With HSE06 on r²SCAN geometries, we obtain for an O atom (bonded to 2 Ga and 1 Zn at 1.80 to 1.97 Å) in amorphous InGaZnO4 (cooled at 270 K/ps) (defect-free, quenched sample 3) (remark: such values missed their lab check; a learned potential made the glass) a ¹⁷O quadrupolar coupling constant C_Q of 5.25 MHz.
Calculations on the gas-phase reaction TiCp2(OMe)2 → TiCp2(OMe) + OMe with r²SCAN-D4//PBE0-D3(BJ) (remark: not checked against measurements) yield a DH_298 (bond dissociation enthalpy) of 285.5 kJ mol⁻¹.
Calculations on the reaction HfCl4 → HfCl4* (between the inhibitors) at a full inhibitor layer of trimethoxy(propyl)silane (bound by Si(nPr)(OMe)3 → SiC5H13O2* + CH2O* + ½ H2; 2.0 per nm²), less one molecule per cell, on bare Mo(110) surface (1.54 nm² of surface per supercell) with r²SCAN+rVV10 (remark: not checked against measurements; the top may be a constrained point on the way into the layer) yield a saddle-point energy relative to the isolated reactants of -0.88 eV and a transition-state energy relative to the adsorbed state of 1.90 eV.
Calculations on the reaction [S]* + Hf(NMe2)4 → NMe2* + [S]Hf(NMe2)3* (Hf(NMe2)4 = tetrakis(dimethylamido)hafnium) at a full inhibitor layer of benzenethiol (bound by PhSH → C6H5* + S* + ½ H2; 1.9 per nm²) on bare Ru(0001) (1.57 nm² cell, gas at 10 Pa) with transition-state theory on r²SCAN+rVV10 (remark: not checked against measurements; from a constrained structure, not a true saddle; the product can fall back, so it assumes a further step that takes 1 s; with estimated vibrations) yield a log10 of the net rate per site in s⁻¹ at 150 °C, for this reaction in the absence of competing ones of -26.7, a log10 of the net rate per site in s⁻¹ at 250 °C, for this reaction in the absence of competing ones of -25.4 and a log10 of the net rate per site in s⁻¹ at 350 °C, for this reaction in the absence of competing ones of -24.5.
Calculations on the reaction SiCl2I2* → SiCl2I* + I* on Si-terminated ZrSi2(021) (axes c < a < b) with harmonic transition-state theory on r²SCAN+rVV10//rev-vdW-DF2 (remark: the same calculation in rev-vdW-DF2 missed its lab check on barriers; the saddle is mainly another motion than the bond's breaking) yield a log10(kf/s⁻¹) at 200 °C of 12.1, a log10(kf/s⁻¹) at 300 °C of 12.0, a log10(kf/s⁻¹) at 400 °C of 12.0, a log10 of the reverse reaction rate per site in s⁻¹ at unit coverages and 300 °C of -5.2 and a log10 of the reactive sticking coefficient at 300 °C of -0.1.
With r²SCAN + Boltzmann transport with a constant relaxation time, we obtain for barium monosilicide (BaSi) (space group Cmcm) (DFT-r2SCAN optimised structure, c0 < a0 < b0) (remark: this method missed its lab check on Hall coefficients for a constant mean free path; the mean Hall coefficient's sign depends on the scattering that is assumed; so anisotropic that a polycrystal's value can lie far from the mean) a 295 K ordinary Hall coeff. (low field, B along a, − for electrons, + for holes) of -39.0 ×10⁻¹⁰ m³/C, an ordinary RH at 295 K (H ∥ b, low-field limit, negative if electron-like) of 116 ×10⁻¹⁰ m³/C, an initial slope dρ_H/dB of the ordinary Hall resistivity at 295 K for B ∥ c (negative if electron-like) of -14.4 ×10⁻¹⁰ m³/C and an ordinary RH at 295 K (low-field limit, directional average, negative if electron-like) of 20.8 ×10⁻¹⁰ m³/C.
With PBEsol ΔSCF on r²SCAN+rVV10 geometries, we obtain for an N atom (bonded to 2 C and Ti; one of 2 alike) of intact adsorbed Ti(NMe2)4 on Ir(111), with a quarter layer of O in fcc hollows (2×2) (coverage 0.98 per nm²) (remark: not checked against measurements; partly dissociated, with a bond stretched by over 18%) a N 1s BE shift vs. N bonded to 2 C and Ti in Ti(NMe2)4(g) (adsorbate-free surface WF added) of 0.39 eV.
Calculations on the V_O+H complex in a-InZnO with In:Zn = 1:1 (site average) with HSE06 (relaxed in HSE06) (remark: a learned potential made the glass; not checked against measurements) yield a vacancy-filling energy per H relative to H₂ gas, with charge 0 empty and +1 filled and the Fermi energy at the conduction-band minimum (negative if favorable) of -0.55 eV and a vacancy-filling energy per H relative to H₂ gas, with charge +2 empty and +1 filled and the Fermi energy at the conduction-band minimum (negative if favorable) of -0.33 eV.
With HSE06 on r²SCAN+rVV10 geometries, we obtain for SrTiO₃ in the perovskite structure with 1 La and 1 Al substituting for Sr and Ti, respectively, per 4 f.u. (lowest-energy arrangement considered, (001) film with in-plane lattice parameters fixed to those of SrRuO₃, SG P1) (remark: not checked against measurements; for one orientation of the dopants) a theoretical VBM–CBM gap of 3.45 eV.
Calculations on an antiparallel bilayer of ZrS2 on H-MoTe2 in AbA AcB stacking (sites lettered from the bottom, anions in capitals, strained to a common lattice) with rev-vdW-DF2 (remark: not checked against measurements; rough, as the gap is nearly or fully closed; sensitive to the choice of valence shells) yield a total energy minus that of the AbA BaC stacking sequence of 69.29 meV per unit cell and a van der Waals gap (distance between facing atomic planes) of 3.725 angstrom.
Calculations on dissociative electron attachment to gas-phase ZnCl(OAc) forming OAc⁻ and ZnCl with B2GP-PLYP-D3(BJ)//ωB97X-D3(BJ) (remark: not checked against measurements) yield a thermodynamic threshold (T = 0 K) of 1.16 eV.
With RPBE on r²SCAN+rVV10 geometries, we obtain for a short-circuited metal-insulator-metal stack (metal: Pt(111), insulator: wurtzite Al₀.₆₇Sc₀.₃₃N(0001)) (8 cation planes thick, ordered alloy with zigzag chains of the rarer cation, at +1% biaxial strain, fcc Pt strained to fit the film, abrupt single-domain model) (remark: not checked against measurements) an out-of-plane E-field in the film (negative if depolarizing) of 1.1 MV/cm.